amorphous SiO2 with 4.1 OH per nm², F atom (bonded to B; accepting 2 H bonds from O) of intact adsorbed BF3, coverage 0.69 per nm²; r2SCAN ΔSCF on r2SCAN+rVV10 geometries (remark: its lab check passed, but had no case like this; one small patch, and a learned potential made the glass; the surface is metastable, as it has a lower form; at best metastable, as a reacted form is lower); core-level F 1s binding energy (from the vacuum level of the adsorbate-free surface, calibrated to one measured line) 692.41 eV
AlN(0001) surface with 3/4 of the topmost Al atoms terminated by NH2 and the remaining 1/4 by NH3, surface N atom (bonded to 2 H and Al, and to Zr of the adsorbate; accepting an H bond from N, donating an H bond to Cl, donating an H bond to N; level with the adsorbate-free surface's top heavy atom; one of 3 alike) beside intact adsorbed ZrCl4, coverage 1.00 per nm²; r2SCAN+rVV10 (remark: the slab has an unscreened polarization field); bond length N-H 1.02 Å; bond length N-Al 1.88 Å; bond length N-Zr (to the adsorbate) 2.42 Å; hydrogen-bond length from H to its acceptor (accepted from N) 2.39 Å; hydrogen-bond length from H to its acceptor (donated to Cl) 2.50 Å; hydrogen-bond length from H to its acceptor (donated to N) 2.29 Å
amorphous Al2O3 with 7.2 OH per nm², Mo(CO)6 adsorbed on a full inhibitor layer of acetic acid (bound by AcOH + OH* → C2H3O2* + H2O; 5.4 per nm²), 1.11 nm² cell; transition-state theory on HSE06-D3(BJ)//r2SCAN+rVV10 (remark: not checked against measurements; one patch of a glass that a learned potential made; the reference layer relaxed to a lower form; the slab has a lower form; with estimated vibrations); Arrhenius activation energy of molecular desorption (250 °C) 0.44 eV; log10 of the rate constant of molecular desorption in s⁻¹ (150 °C) 11.2; log10 of the rate constant of molecular desorption in s⁻¹ (250 °C) 12.2; log10 of the rate constant of molecular desorption in s⁻¹ (350 °C) 12.9
(2×1)-reconstructed Si(100) surface with each dimer atom capped by a single Cl, etch step (*Si)2(*SiCl)Si• + SF6(g) → (*Si)2(*SiCl)SiF + SF5(g) (the dangling bond taking F from SF6), 1.18 nm² cell; HSE06-D3(BJ)//r2SCAN+rVV10 with a ωB97M-V cluster correction (remark: not checked against measurements); adsorption energy before reaction (negative if bound) -0.21 eV; reaction energy (from the separated reactants to the separated products) -1.34 eV; reaction energy (from the separated reactants to the adsorbed products, before desorption) -1.61 eV; desorption energy of the gaseous product 0.27 eV
CCHCCHC on the (0001) surface of ruthenium; r2SCAN+rVV10//rev-vdW-DF2 (remark: the same calculation in rev-vdW-DF2 missed its lab check); formation energy (against CH4(g) and H2(g)) 5.56 eV
gaseous PEt, name: ethylphosphorus; B2GP-PLYP-D3(BJ)//ωB97X-D3(BJ) (remark: not checked against measurements); vertical ionization energy 8.85 eV; adiabatic ionization energy 8.14 eV; vertical electron affinity 0.59 eV; adiabatic electron affinity 0.67 eV; anion vertical detachment energy 0.66 eV
rutile TiO2 with 2 Nd for Ti and 1 O vacancy in 16 formula units, lowest arrangement found, stress-free, space group P1; DD-PBE0 on r2SCAN+rVV10 geometries (remark: not checked against measurements; the rutile cell is partly reconstructed; the rutile cell can't hold a distortion that may lower it; 4f levels left out); calculated band gap 3.59 eV
unsupported 8-cation-layer (001) slab cleaved from ferroelectric o-HfO2 (Pca21), polar axis c, with 2 H2O taken up on each face per 26 Å² cell, faces named by its polarization as cut; r2SCAN on r2SCAN+rVV10 geometries (remark: not checked against measurements); energy of the crystal that it was cut from relative to the bulk monoclinic (P21/c) phase 61.7 meV per cation
ionizing collision of an electron with a free WF2Cl4 molecule producing WFCl4 + F⁺ + 2e; PBE0-D3(BJ)//ωB97X-D3(BJ) (remark: not checked against measurements); thermochemical threshold energy at 0 K 21.29 eV
reaction C2H4* + O* → CH2CH* + OH* on the Mo(111) surface; rev-vdW-DF2 (remark: this method missed its lab check); activation barrier from the separately adsorbed reactants 1.14 eV
amorphous Si3N4 with 4.3 NH2 and 4.3 NH per nm², reaction N-H* + Ru(tmm)(CO)3 → N-Ru(CO)3(tmm·H)* (Ru(tmm)(CO)3 = tricarbonyl(trimethylenemethane)ruthenium) at a full inhibitor layer of CF3COOH (bound by CF3COOH + NH2* → C2O2F3* + NH3; 3.4 per nm²), less one molecule per cell,, 1.16 nm² cell, gas at 10 Pa; transition-state theory on HSE06-D3(BJ)//r2SCAN+rVV10 (remark: not checked against measurements; from a constrained structure, not a true saddle; its edge-sharing tetrahedra may be unusually reactive; one patch of a glass that a learned potential made; the product can fall back, so it assumes a further step that takes 1 s; the slab has a lower form; the true top may be higher; with estimated vibrations); log10 of the net rate per site in s⁻¹, ignoring competing reactions (150 °C) -15.5; log10 of the net rate per site in s⁻¹, ignoring competing reactions (250 °C) -15.1; log10 of the net rate per site in s⁻¹, ignoring competing reactions (350 °C) -14.9
pseudomorphic Nb overlayer on Ir(110); rev-vdW-DF2 (remark: the same calculation in r2SCAN+rVV10 missed its lab check on wetting; the program warned about an electronic state); binding energy per atom of the first monolayer against free atoms (positive if bound) 8.41 eV
W (Im-3m), free-standing 1.19 nm diameter [111] nanowire, 19 atoms per repeat; PBEsol on rescaled r2SCAN geometries (remark: not checked against measurements); excess energy over the bulk crystal (0 K) 1.275 eV/atom; excess energy per nominal surface area (0 K) 3.83 J/m²
amorphous-phase InGaZnO4, O atom (neighbours Zn at 1.94 Å (which has 4 O), Zn at 1.98 Å (4 O), Zn at 2.02 Å (5 O), Zn at 2.06 Å (4 O); 3.24 Å from the defect) at an O vacancy holding one H (charge -1; as H on metal; the missing O was bonded to 2 Ga and 1 Zn; nearest metals Ga at 1.9 Å, Zn at 2.5 Å, Ga at 2.9 Å, Ga at 3.1 Å and In at 3.6 Å); HSE06 ΔSCF on r2SCAN geometries (remark: not checked against measurements; a learned potential made the glass; metals trap two of the electrons, and in HSE06 such forms are almost never as stable as charge +1; includes a lasting rearrangement of the glass; without the cell's charged background, about 0.2 eV higher per unit of positive charge); core-level O 1s binding-energy shift (relative to its element's mean in the defect-free film) -0.85 eV
wurtzite GaN alloyed with Y at 33.3% of the cation sites, (0001) film at -2% biaxial strain, one quasi-random Ga32Y16N48 cell; DFT-PBEsol (remark: not checked against measurements); electromechanical coupling kt² 5.5 %
amorphous oxide with a metal composition of In:Ga:Zn = 2:3:1, O atom (bonded to 3 In and 1 Zn; 3.89 Å from the defect) at interstitial H (charge +1; as a hydroxyl; nearest metals Ga at 2.6 Å, In at 2.6 Å, Ga at 2.7 Å, In at 2.8 Å and In at 3.0 Å); DFT-r2SCAN (remark: not checked against measurements; a learned potential made the glass; without the cell's charged background, about 0.2 eV higher per unit of positive charge; with the core hole its sign may differ); initial-state O 1s binding-energy shift (relative to its element's mean in the defect-free film) -0.19 eV; initial-state O 1s binding-energy shift (relative to the same atom without the defect) 0.19 eV
reaction Ir(EtCp)* → Ir* + (EtCp)* on Ir(211); harmonic transition-state theory on r2SCAN+rVV10//rev-vdW-DF2 (remark: the same calculation in rev-vdW-DF2 missed its lab check on barriers; the saddle has no imaginary mode on a rigid slab; the barrier may be too low, as DFT didn't follow the whole path; a much lower path may exist); log10 of the forward rate constant in s⁻¹ (200 °C) -1.3; log10 of the forward rate constant in s⁻¹ (300 °C) 1.3; log10 of the forward rate constant in s⁻¹ (400 °C) 3.1; log10 of the backward rate constant in s⁻¹ (300 °C, per site at unit coverages) 1.9
wurtzite gallium mononitride (P6_3mc, #186), nitrogen–gallium divacancy, charge +2, spin 1, about Cs symmetry, nucleus: Ga with 4 N at 1.87 to 1.97 Å, 4.67 Å from the atom with the most spin; DD-PBE0 on HSE06 geometries; quadrupole coupling eQVzz/h of ⁶⁹Ga -26.3 MHz; net spin on the atom (in its Voronoi cell) 0.001 electrons
Ge-substituted Hf0.5Zr0.5O2 (monoclinic, P21/c) with a Ge cation fraction of 9.38%, stress-free, one quasi-random Zr15Hf14Ge3O64 cell; DFT-PBEsol (remark: not checked against measurements); shortest edge of the pseudocubic cell 5.089 Å; middle edge of the pseudocubic cell 5.121 Å; longest edge of the pseudocubic cell 5.332 Å
formation of RuH(OH)(CO)3 from Ru(CO)3 and H2O by gas-phase oxidative addition; ωB97X-D3(BJ); O-H distance (broken bond, in the product) 2.99 Å; O-H Mayer bond order (broken bond, in the product) 0.00; Ru-O distance (new bond in the product) 1.96 Å; Ru-O Mayer bond order (new bond in the product) 0.84; Ru-H distance (new bond in the product) 1.55 Å; Ru-H Mayer bond order (new bond in the product) 0.92
gas-phase dissociative ionization e⁻ + Zr(OMe)3(SMe) → Zr(OMe)3 + SMe⁺ + 2 e⁻; B2GP-PLYP-D3(BJ)//ωB97X-D3(BJ) (remark: not checked against measurements); thermochemical threshold energy at 0 K 12.84 eV
InP (F-43m) with Sn on 6.25% of the In sites (1.2×10²¹ cm⁻³), periodic array of neutral dopants, at the undoped r2SCAN+rVV10 lattice; DFT-r2SCAN (remark: not checked against measurements; rough, as the carriers share unlike valleys); mean linear lattice strain if the cell were freed 0.331 %; linear lattice strain per dopant density 2.70 Å³; calculated change in the band gap from the dopants' lattice strain alone -0.058 eV
bare Cu(111), Mo atom (in ClMoO2; bonded to 2 O and Cl, and to Cu of the surface) of the adsorbed product of the step MoO2Cl2 → MoO2Cl* + Cl*, coverage 1.14 per nm²; r2SCAN ΔSCF on r2SCAN+rVV10 geometries (remark: not checked against measurements; the product may have lower forms; less sure for a transition metal in a compound); core-level Mo 3d5/2 binding-energy shift (relative to Mo bonded to 2 O and 2 Cl in gaseous MoO2Cl2, after adding the adsorbate-free surface's work function) -5.21 eV; initial-state part of the Mo 3d5/2 shift (relative to Mo bonded to 2 O and 2 Cl in gaseous MoO2Cl2, after adding the adsorbate-free surface's work function) -1.29 eV; final-state (screening) part of the Mo 3d5/2 shift (relative to Mo bonded to 2 O and 2 Cl in gaseous MoO2Cl2, after adding the adsorbate-free surface's work function) -3.92 eV
the gas-phase reaction SbMe2(tBu) → SbMe2 + tBu; ωB97M-V//PBE0-D3(BJ); bond dissociation enthalpy at 298 K 212.2 kJ/mol; Gibbs energy of reaction at 298 K and 1 bar 154 kJ/mol; Gibbs energy of reaction at 500 K and 1 bar 114 kJ/mol; Gibbs energy of reaction at 700 K and 1 bar 75 kJ/mol
vitreous ZrO2, one He atom, at one cell's lowest site, centred 2.34 Å from the nearest atom of the undisturbed glass, closest contact He to O 2.43 Å; r2SCAN on r2SCAN+rVV10 geometries (remark: not checked against measurements; a learned potential made the glass); solution energy (from the free gas, negative if bound) 0.27 eV
wurtzite-phase ZnO, stress-free, uniform polarization reversal through the layered hexagonal structure; DFT-PBEsol (remark: not checked against measurements); switching barrier 121.7 meV per formula unit
interstitial H near the interface of HfO2 on In-terminated InP(001), 0.1 Å into the amorphous HfO2 from interface 2, the lower cation-terminated (001) face of InP against HfO2, bonded to 1 O at charge +1, bonded to 1 O at charge -1; DFT-HSE06 (remark: one site in one model; the H stays a proton, with its electrons on the stack's own atoms; this method missed its lab check); isotropic In-115 hyperfine coupling of the atom with the most spin (charge state 0) 4422.8 MHz
h-boron nitride (P6_3/mmc, #194), Co interstitial; r2SCAN+rVV10; distance from the Co atom to its nearest neighbour, N (charge +1) 2.24 Å; distance from the Co atom to its nearest neighbour, B (charge 0) 2.05 Å; distance from the Co atom to its nearest neighbour, B (charge -1) 1.92 Å
Si segregated to the coincidence interface between Ru(0001) and O-terminated alpha-quartz SiO2(0001), one solute atom per 0.82 nm², matched at 13:4 surface cells, rotated by 13.9°, SiO2 strained by -0.9% and -0.9%; DFT-r2SCAN (remark: not checked against measurements; an idealized interface, with no sites tried inside the SiO2; a lower, rearranged form isn't counted); segregation energy from a substitutional site in bulk Ru (negative if bound) (most stable site) -2.01 eV
HfCl4 adsorbed on Ge(100)-(2×1), with one H on each dimer atom, coverage 0.78 per nm², intact; r2SCAN+rVV10; shortest bond from adsorbate Hf to surface H 2.32 Å; largest change in Hf-Cl bond length on adsorption 0.026 Å
the reaction SiI3OCH3* → CH3O* + SiI3* on Si-terminated NbSi2(10-12); r2SCAN+rVV10//rev-vdW-DF2 (remark: not checked against measurements); reaction energy (each species adsorbed separately) -1.24 eV
three-step thermal Rh ALD on Rh(111) (Rh(acac)(COD) → HI → H2), doses: 10 Pa for 2 s then 100 Pa for 10 s then 100 Pa for 10 s, with 5 s purges, acac: acetylacetonate, cod: 1,5-cyclooctadiene; a mean-field microkinetic model on rev-vdW-DF2 (worse than guessing on published processes) (remark: this model missed its lab check; the model has no sink for the precursor's carbon, so any that stays limits growth; by-products leave only because the model's crowding weakens their binding; self-limited growth, with solid C favoured); net Rh growth per cycle (300 °C) 0.30 atoms/nm²